First-principles data

Sc5S6 (C2/m) by PBEsol -> bulk modulus B 88 GPa
NbBSe (R-3m) by r²SCAN+D3(BJ) -> near-Fermi-level density of states (DOS, window half-width ≈ 0.2 eV) 0.219 states/eV per atom
In7Sn5 (Pmm2), Al dopant on a Sn site (next to 6 In and 6 Sn), 6.67% Al doping by HSE06 -> near-Fermi-level density of states (DOS, window half-width ≈ 0.4 eV) 0.426 states/eV per atom
TiMnAl2 (P4/mmm) by PET-OMat-S (machine-learned potential) -> C44 112.4 GPa, Poisson's ratio (Hill) 0.233, longitudinal sound velocity vl (polycrystalline) 7.018 km/s, polycrystalline transverse sound velocity 4.141 km/s, Debye temperature from elastic constants 557.8 K
Sr3GeSe4 (Pmn2_1), neutral Ge vacancy, 32-atom supercell by TM (remark: doubtful: the cell, or its vacuum, may be too small for this result) -> calculated largest spacing between adjacent energy levels near the Fermi level 0.810 eV, calculated E_gap (HOMO-LUMO) 0.591 eV
TaVAl (Imma), neutral vanadium antisite on the Ta site, 36-atom supercell, elemental reference states by BLYP (remark: doubtful: it includes the strain energy of another functional's geometry) -> formation energy 0.5 eV
SrLa5In6 (Immm) by N12 (remark: doubtful: it includes the strain energy of another functional's geometry) -> formation energy per atom -0.5 eV atom⁻¹
Sr2CrReO6 (Fm-3m) by PBEsol (remark: doubtful) -> formation energy per atom -2.4 eV atom⁻¹